DFT results

| formula | space group | system | functional | net spin magnetization summed over all Hf sites [electrons] | net spin magnetization summed over all Lu sites [electrons] | net spin magnetization summed over all Nb sites [electrons] | net spin magnetization summed over all O sites [electrons] |
|---|---|---|---|---|---|---|---|
| monoclinic HfO2 | P21/c | Lu on Hf's site next to Nb on Hf's site, charge -1, spin 1/2, about C1 symmetry | DFT-HSE06 | 0.04 | 0.00 | 0.77 | 0.19 |